Calculated properties

orthorhombic lead thorium fluoride PbThF6 (Pmn2_1) / r2SCAN+rVV10 / average volume per atom: 14 Å³ per atom
tetragonal CaLa2S4 (calcium lanthanum sulphide) (I-42d) / r2SCAN / average volume per atom: 24 Å³ per atom